| compound | case | method | remark | result |
|---|---|---|---|---|
| splitting of SiI₂N(CH₃)₂* into N(CH₃)₂* and SiI₂* on the Mo₃Si(110) surface with silicon as the outermost layer | - | r2SCAN+rVV10//rev-vdW-DF2 | not checked against measurements | energy of reaction with all species adsorbed separately 0.32 eV |
| the reaction WOCl4* + AlH2* → WOCl3* + AlH2Cl* on W(110) | - | optB88-vdW//rev-vdW-DF2 | this method puts whole depositions too far uphill | energy of reaction with all species adsorbed separately -1.28 eV |
| non-crystalline SiO₂ with 4.1 surface OH groups per square nanometer | reaction FC6H4NH2 → C6H5FN* + H* (by N-H scission, opening one of the surface's Si-O bonds), simulation cell cross-section 1.45 nm² | ωB97M-V//r2SCAN+rVV10 | not checked against measurements; one patch of a glass that a learned potential made; the slab has a lower form | reaction energy before product desorption, relative to the separated reactants, with the surface annealed -0.53 eV |
| a-Al₂O₃ | reaction Al-O + HF → Al-F + H-O of one molecule with one Al-O bond, local geometry of one bond selected for a low transition state: length 1.88 Å, Al–O–Al angles involving it 94° and 131°, 5 O nearest neighbours at the attacked Al, 3 Al at the leaving O | r2SCAN on r2SCAN+rVV10 geometries | the same calculation in r2SCAN+rVV10 missed its lab check on reaction energies; a learned potential made the glass; other bonds change too; the search is unsure in glasses with a metal | energy change on reaction, starting from the free gas and the gas-free glass (negative when favoured) -0.84 eV |
| surface reaction Ir(acac)(CO)₂(ads) → Ir(CO)₂(ads) + acac(ads) on Ir(211) | acac: acetylacetonate | rev-vdW-DF2 | this method puts whole depositions too far uphill | energy of reaction with all species adsorbed separately -0.71 eV |
| surface reaction CH₃NH₂* → CH₃* + NH₂* on the Si termination of TiSi(210) indexed with b < c < a | - | r2SCAN+rVV10//rev-vdW-DF2 | not checked against measurements | energy of reaction with all species adsorbed separately 0.01 eV |
| CHCHCCHCH* → CHCHCCH* + CH* on Mo(110) | - | optB88-vdW//rev-vdW-DF2 | not checked against measurements | energy of reaction with all species adsorbed separately -0.64 eV |
| elementary step CHCHCH* → C₂H₂* + CH* on NiAl(110) with mixed Al/Ni termination | - | RPBE//rev-vdW-DF2 | not checked against measurements | energy of reaction with all species adsorbed separately 0.00 eV |
| clean copper (111) surface | reaction [C4H9S]* + SiH2I2 → I* + [C4H9S]SiH2I* at a full inhibitor layer of butanethiol (bound by BuSH → C4H9S* + ½ H2; 6.1 per nm²), simulation cell cross-section 1.48 nm² | rev-vdW-DF2//r2SCAN+rVV10 | not checked against measurements; a product has no bond to the surface, and might desorb | energy of the adsorbed products relative to the separated reactants 0.42 eV |
| N(CH₃)₂ transfer from adsorbed Al(N(CH₃)₂)Cl to the Al/Ir-terminated IrAl(110) surface leaving adsorbed AlCl | - | rev-vdW-DF2 | this method puts whole depositions too far uphill | energy of reaction with all species adsorbed separately 0.51 eV |
| otherwise H-passivated 4H-SiC(0001̄) surface with bilayer-high steps | reaction SiH3* + H* → SiH2* + H2(g) (elimination from an adsorbed fragment; the group's H leaves with the other site's H, and its Si atom bonds to that site) at an atom of a step's edge and a top atom bonded to it (Si-SiH3 and C-H), periodic surface cell, 2.62 nm² | ωB97M-V//r2SCAN+rVV10 with a CCSD(T) cluster correction | not checked against measurements | net reaction energy to the desorbed, separated products 2.18 eV; reaction energy, final state = products on the surface before desorption 2.12 eV; E_des of the gaseous product 0.06 eV |
| splitting of SiH₃N(CH₃)₂* into N(CH₃)₂* and SiH₃* on the CoSi₂(111) surface with silicon as the outermost layer | - | r2SCAN+rVV10//rev-vdW-DF2 | not checked against measurements | energy of reaction with all species adsorbed separately -0.73 eV |
| non-crystalline HfO₂ with 6.7 surface OH groups per square nanometer | reaction Ru(dmbd)(CO)3 → Ru(dmbd)(CO)2* + CO (Ru(dmbd)(CO)3 = tricarbonyl(2,3-dimethylbutadiene)ruthenium), simulation cell cross-section 1.19 nm² | optB88-vdW//r2SCAN+rVV10 | not checked against measurements; one patch of a glass that a learned potential made; other bonds change too | energy of the adsorbed products relative to the separated reactants 0.26 eV; ΔEr for non-interacting reactants going to non-interacting products 0.48 eV; product desorption energy 0.23 eV |
| dissociation of Ta(NH)Cl₅* into Ta(NH)Cl₄* and Cl* on N-terminated ε-TaN(101̄1) | - | r2SCAN+rVV10//rev-vdW-DF2 | this method puts whole depositions too far uphill; a bond is so stretched that an adsorbate may be little more than its pieces | energy of reaction with all species adsorbed separately -2.53 eV |
| dissociation of adsorbed SiHI into adsorbed SiH and adsorbed I on the Ru/Si-terminated (110) surface of CsCl-type RuSi | - | optB88-vdW//rev-vdW-DF2 | not checked against measurements | energy of reaction with all species adsorbed separately -0.16 eV |
| CH₃C(C)C(C)CHCHCC + O → CH₂C(C)C(C)CHCHCC + OH reaction with all species adsorbed on Ru(0001) | - | optB88-vdW//rev-vdW-DF2 | not checked against measurements | energy of reaction with all species adsorbed separately 0.70 eV |
| Cu native-oxide surrogate, Cu₂O(100) with 5.6 bridging OH per square nanometer | reaction O-H* + Ru(EtCp)(NC4H4) → O-Ru(NC4H4)* + EtCpH (Ru(EtCp)(NC4H4) = (ethylcyclopentadienyl)(pyrrolyl)ruthenium), simulation cell cross-section 1.43 nm² | optB88-vdW//r2SCAN+rVV10 | not checked against measurements | energy of the adsorbed products relative to the separated reactants 0.27 eV; ΔEr for non-interacting reactants going to non-interacting products 1.03 eV; product desorption energy 0.76 eV |
| Si₂₇C₁₈O₄₅H₅₄ supercell representing low-k OSG (SiCOH) with 2 terminal methyls per 3 Si | reaction Si-O + H2 → Si-H + H-O of one molecule with one Si-O bond, attack at the Si of one SiO3C1 unit, 1.64 Å bond picked for low saddle-point energy, leaving O shared by 2 Si with a bridging angle of 127° | PBE0-D3(BJ) on r2SCAN+rVV10 geometries | the same calculation in r2SCAN+rVV10 missed its lab check on reaction energies; the glass is a bond-switching model | energy change on reaction, starting from the free gas and the gas-free glass (negative when favoured) 0.98 eV |
| amorphous Si₄₀C₄₄H₆₀ (SiC:H, [H] = 42 at.%) | reaction Si-H + H2O → Si-OH + H2 of one molecule with one Si-H bond, for a single 1.48 Å bond judged typical, the attacked silicon binding hydrogen at 1.48 Å and three carbon atoms at 1.85, 1.87 and 1.89 Å, the leaving hydrogen binding 1 Si | r2SCAN+rVV10 | this method missed its lab check on reaction energies; the glass is a bond-switching model | reaction energy ΔE (from the isolated molecule and bare glass, byproduct released as gas, negative if favorable) -0.90 eV |
| elementary step AlH₂I* → AlHI* + H* at the Al/Rh-terminated (110) surface of RhAl | - | rev-vdW-DF2 | this method puts whole depositions too far uphill; a bond is so stretched that an adsorbate may be little more than its pieces | energy of reaction with all species adsorbed separately -0.18 eV |
| CH₂CHCH_ads → CHCHCH_ads + H_ads on silicon-terminated NiSi₂(111) | - | rev-vdW-DF2 | not checked against measurements | energy of reaction with all species adsorbed separately 0.30 eV |
| reaction Rh(MeCp)(chd)* + O* → Rh(cyclo[C(CH2)CHCHCHCH])(chd)* + OH* on Rh(211) | chd: 1,3-cyclohexadiene | rev-vdW-DF2 | this method puts whole depositions too far uphill; a bond is so stretched that an adsorbate may be little more than its pieces | energy of reaction with all species adsorbed separately -1.72 eV |
| the reaction Si2H6* → SiH3SiH2* + H* on Si-terminated tetragonal MoSi2(112) precovered with 16.9 Si per nm² | 1.24 nm² cell | r2SCAN+rVV10//rev-vdW-DF2 | not checked against measurements; the surface itself rearranges; the layer rearranges into a lower form than its reference; the layer has a lower arrangement that the search missed | energy of reaction with all species adsorbed separately -1.56 eV |
| reaction Sc(cyclo[CCHCHCHCH])* → Sc* + cyclo[CCHCHCHCH]* on Al/Sc-terminated Al3Sc(111) precovered with 13.8 Al per nm² | cell cross-section 1.16 nm^2 | rev-vdW-DF2 | this method puts whole depositions too far uphill; the surface itself rearranges | energy of reaction with all species adsorbed separately 2.00 eV |
| BO* → B* + O* on Al-terminated γ-TiAl(110) | - | rev-vdW-DF2 | not checked against measurements | energy of reaction with all species adsorbed separately -0.30 eV |
| dissociation step Zn(C₂H₅)(a) → Zn(a) + C₂H₅(a) on cobalt (0001) | - | RPBE//rev-vdW-DF2 | this method puts whole depositions too far uphill | energy of reaction with all species adsorbed separately 0.64 eV |
| CHOH* → CH* + OH* on the Ni/Si-terminated NiSi(010) surface (b < a < c) | - | RPBE//rev-vdW-DF2 | not checked against measurements | energy of reaction with all species adsorbed separately -1.36 eV |
| the reaction SiClI2* → SiI2* + Cl* on Si-terminated C49-TiSi2(021) (axes a < c < b) | - | r2SCAN+rVV10//rev-vdW-DF2 | not checked against measurements; the surface itself rearranges; an adsorbate has partly split | energy of reaction with all species adsorbed separately -0.50 eV |
| surface reaction Ti(CH₃)* + H* → Ti* + CH₄* on the Al-terminated Al₃Ti(110) surface | - | optB88-vdW//rev-vdW-DF2 | this method puts whole depositions too far uphill | energy of reaction with all species adsorbed separately 0.07 eV |
| non-crystalline TiO₂ with 4.1 surface OH groups per square nanometer | reaction EtOH → OEt* + H* (by O-H scission; EtOH = ethanol), simulation cell cross-section 1.46 nm² | HSE06-D3(BJ)//r2SCAN+rVV10 | not checked against measurements; one patch of a glass that a learned potential made | energy of the adsorbed products relative to the separated reactants -0.59 eV |
| SiF₄_ads → SiF₃_ads + F_ads on silicon-terminated TaSi₂(101̄2) | - | rev-vdW-DF2 | not checked against measurements | energy of reaction with all species adsorbed separately -0.28 eV |
| amorphous Si3N4 with 4.3 F and 4.3 NH per nm² | etch step (*N)SiF3 + HF(g) + HF(g) → *NH + HF(g) + SiF4(g) (HF breaking the last Si-N back bond, with a second HF as the proton's relay; once the site has reacted with 2 HF), at the Si that starts bonded to F at 1.57, F at 1.57, F at 1.58 and N at 1.68 Å, whose 1.68 Å bond breaks, 1.16 nm² cell | rev-vdW-DF2//r2SCAN+rVV10 | not checked against measurements; its edge-sharing tetrahedra may be unusually reactive; one patch of a glass that a learned potential made; one site of one small amorphous model; the reference surface relaxed to a lower form; the surface is metastable, as it has a lower form | ΣE(isolated products) − ΣE(isolated reactants) -0.39 eV; ΔE_rxn from isolated reactants to adsorbed products (before desorption) -1.02 eV; desorption energy E_des of both gas-phase products 0.63 eV |